First-principles data

Ba2 Hf3 O8 (space group Cmmm) / r2SCANh / magnetization M: 0.00 μB per atom
B1 P1 S2 W1 (space group P-3m1) / r2SCAN+rVV10 / magnetization M: 0.00 μB per atom
Br2 F4 K2 Te1 (space group I4/mmm) / DFT (r2SCAN) / magnetization M: 0.00 μB per atom
LuCu2RhS4 (space group Pmc21) / DFT (r2SCAN) / magnetization M: 0.00 μB per atom
Ag1 Bi1 O1 S1 (space group P4/nmm) / r2SCAN+D4 / magnetization M: 0.00 μB per atom
HfAs2Te3 (space group Cmc21) / r2SCAN+rVV10 / magnetization M: 0.00 μB per atom
Sr4Ni2O3(AsO4)2 (space group R-3m) / DFT (r2SCAN) / magnetization M: 0.00 μB per atom
Cu1 Rh2 Sn1 Zn4 (space group R3m) / DFT (r2SCAN) / magnetization M: 0.00 μB per atom
Li2SrTiO4 (space group I-42m) / hybrid DFT (HSE06) / magnetization M: 0.00 μB per atom
V2SbAsO6 (space group R3) / DFT (r2SCAN) / magnetization M: 0.00 μB per atom
Nb1 S2 Sc1 (space group P6_3/mmc) / DFT (r2SCAN) / magnetization M: 0.00 μB per atom
TaMoO4 (space group P2/c) / r2SCAN+rVV10 / magnetization M: 0.00 μB per atom
Ba3 Ni1 O5 (space group I4/mcm) / r2SCAN+rVV10 (remark: the magnetic order is undecided) / magnetization M: 0.44 μB per atom
Gd2 N3 Zr2 (space group C2/m) / DFT (r2SCAN) / magnetization M: 0.00 μB per atom
RuVO4 (space group I41md) / DFT (r2SCAN) (remark: the magnetic order is undecided) / magnetization M: 0.17 μB per atom
C6 Li2 Se3 Sr2 (space group P-3m1) / r2SCAN+rVV10 / magnetization M: 0.00 μB per atom
Br2 In1 Tl1 (space group Pmmn) / r2SCAN+rVV10 / magnetization M: 0.00 μB per atom
Ag2 Ba1 Se4 Si1 (space group I222) / hybrid DFT (HSE06) / magnetization M: 0.00 μB per atom
Mg1 Mn1 Zn4 (space group F-43m) / DFT (r2SCAN) / magnetization M: 0.00 μB per atom
F6 Fe1 Li3 (space group C2/m) / DFT (r2SCAN) / magnetization M: 0.00 μB per atom
RbBePS4 (space group I-4) / r2SCAN+rVV10 / magnetization M: 0.00 μB per atom
Ba2CaCl6 (space group P21/c) / r2SCAN+rVV10 / magnetization M: 0.00 μB per atom
GdNiSn (space group Pnma) / DFT (PBE) / magnetization M: 0.00 μB per atom
Cs2ThMo3O12 (space group R3) / DFT (r2SCAN) / magnetization M: 0.00 μB per atom
Mn2CH2 (space group P-3m1) / DFT (r2SCAN) / magnetization M: 0.96 μB per atom
Ba1 Br6 Sn2 (space group P-31m) / HSEsol / magnetization M: 0.00 μB per atom
As2 Ba1 (space group Pc) / DFT (PBE) / magnetization M: 0.00 μB per atom
Li1 Mn2 S4 Zn1 (space group Pc) / DFT (r2SCAN) / magnetization M: 1.12 μB per atom
CuPN2 (space group I-42d) / DFT (r2SCAN) / magnetization M: 0.00 μB per atom
Al3 Ce2 Os1 (space group R-3m) / DFT (PBE) / magnetization M: 0.00 μB per atom
Ca1 F5 Tl1 (space group P4/nbm) / DFT (r2SCAN) / magnetization M: 0.00 μB per atom
Al1 Be2 Pt5 Sc2 (space group P4/mbm) / DFT (r2SCAN) / magnetization M: 0.00 μB per atom